DFT results

crystal; space group; system; method; remark; E_seg per Pd atom (bulk → relaxed cleavage surface, negative values weaken cohesion) [eV]; relative change in relaxed W_sep vs. the pure crystal [%]
Ru; P63/mmc; cleavage through a sheet of Pd on Ru sites in the (0001) plane, 3.95 Pd per nm² or 1 per 4 primitive cells of the plane, neutral cell, cut between atomic planes 2.13 Å apart; PBEsol on rescaled r²SCAN geometries; the same calculation in r2SCAN missed its lab check; -0.93; -9.6